At the PET-OMat-S+D3(BJ) (machine-learned potential) level, Ag2CdGeS3Se (Cm, monoclinic) shows a formation energy per atom of -0.35 eV atom⁻¹.

According to HSE06 hybrid DFT, ordered LaHf0.25Zr0.75Ge (C2/m, monoclinic) has a formation energy per atom of -0.70 eV atom⁻¹.

At the SCAN level, ZrW2N3 (R32) (remark: doubtful: it includes the strain energy of another functional's geometry) shows a formation energy per atom of -0.75 eV atom⁻¹.

According to PET-MAD-S 1.6 (machine-learned potential), BaCdGa3 (I-4m2, tetragonal) has a formation energy per atom of -0.47 eV atom⁻¹.

According to MACE-MPA-0 (machine-learned potential), Al5P4Sb (Cm) has a formation energy per atom of -0.51 eV atom⁻¹.

According to optB86b-vdW, Ag3Br3Fr2I2 (C2/m, monoclinic) (remark: doubtful: it includes the strain energy of another functional's geometry) has a formation energy per atom of -1.05 eV atom⁻¹.

According to PET-OMat-S (machine-learned potential), Ge2NiTa (P4/mmm, tetragonal) has a formation energy per atom of 0.03 eV atom⁻¹.

According to DFT-LDA, double perovskite Ba2O6ScTa has a formation energy per atom of -3.63 eV atom⁻¹.

According to HSE06 hybrid DFT, Br4CsGeRb (I4mm, tetragonal) has a formation energy per atom of -1.41 eV atom⁻¹.

According to TM, Cu2GaY2 (Cmmm, orthorhombic) (remark: doubtful: it includes the strain energy of another functional's geometry) has a formation energy per atom of -0.38 eV atom⁻¹.

At the DFT-LDA level, Ge3SiSn2 (Imm2, orthorhombic) (remark: doubtful: it includes the strain energy of another functional's geometry) shows a formation energy per atom of 0.09 eV atom⁻¹.

At the WC level, AlKSe2 (C2, monoclinic) (remark: doubtful: it includes the strain energy of another functional's geometry) shows a formation energy per atom of -1.09 eV atom⁻¹.

At the rev-vdW-DF2 level, Hf3S2Se2Te2 (P3m1, trigonal) (remark: doubtful: it includes the strain energy of another functional's geometry) shows a formation energy per atom of -1.28 eV atom⁻¹.

At the revTPSS level, H2PtZr2 (I4/mmm, tetragonal) (remark: doubtful: it includes the strain energy of another functional's geometry) shows a formation energy per atom of -0.73 eV atom⁻¹.

At the DFT-LDA level, Ag3Pt (I4/mmm, tetragonal) shows a formation energy per atom of 0.01 eV atom⁻¹.

At the MACE-MPA-0 (machine-learned potential) level, ordered Al0.6Ga0.4As (R3m, rhombohedral) shows a formation energy per atom of -0.43 eV atom⁻¹.

According to RPA@r2SCAN, CuPd2Pt (P4/mmm, tetragonal) has a formation energy per atom of -0.07 eV atom⁻¹.

Experiment gives CuGaSe2 (I-42d) a formation enthalpy of -316.6 kJ/mol. At the HSE06 hybrid DFT level, chalcopyrite CuGaSe2 (I-42d) shows a formation energy per atom of -0.64 eV atom⁻¹.

At the BEEF-vdW level, TiRu3Al2 (Cmmm) shows a formation energy per atom of -0.73 eV atom⁻¹.

At the PET-OMat-S+D3(BJ) (machine-learned potential) level, I4InNa (I-4, tetragonal) shows a formation energy per atom of -1.02 eV atom⁻¹.

At the optPBE-vdW level, BaF6NbTa (P312, trigonal) shows a formation energy per atom of -2.90 eV atom⁻¹.

According to PET-OMat-S (machine-learned potential), ordered Mg0.25Cd0.75Se0.25Te0.5S0.25 (Pm, monoclinic) has a formation energy per atom of -0.65 eV atom⁻¹.

When Ni2P (P-62m) is measured, the formation enthalpy is -0.6388 eV/atom (hexagonal, 298 K). At the HSE06 hybrid DFT level, transjordanite (Ni2P) (remark: doubtful: it includes the strain energy of another functional's geometry) shows a formation energy per atom of -0.54 eV atom⁻¹.

According to HSE06 hybrid DFT, InNi3Sn2 (P6/mmm, hexagonal) has a formation energy per atom of -0.32 eV atom⁻¹.

At the r2SCAN meta-GGA level, OSbTaY (P4/nmm, tetragonal) shows a formation energy per atom of -1.83 eV atom⁻¹.

At the DFT-LDA level, Y2Au2Ga (Cmmm) (remark: doubtful: it includes the strain energy of another functional's geometry) shows a formation energy per atom of -0.78 eV atom⁻¹.

At the PBEsol+D3(BJ) level, Ca2InN4P (Pmn21, orthorhombic) (remark: doubtful: it includes the strain energy of another functional's geometry) shows a formation energy per atom of -0.92 eV atom⁻¹.

At the PET-OMAD-S (machine-learned potential) level, Pb3ZnSTe2Se (Pm) shows a formation energy per atom of -0.38 eV atom⁻¹.

According to r2SCAN+D3(BJ), HfZr3S8 (Pm) has a formation energy per atom of -1.88 eV atom⁻¹.

According to r2SCAN+SOC, RuTa2Zr (P4mm, tetragonal) has a formation energy per atom of -0.28 eV atom⁻¹.

According to MACE-MPA-0 (machine-learned potential), Ga2SSe2 (I41md, tetragonal) has a formation energy per atom of -0.61 eV atom⁻¹.

At the r2SCAN meta-GGA level, Mg2Bi3As (C2) shows a formation energy per atom of -0.18 eV atom⁻¹.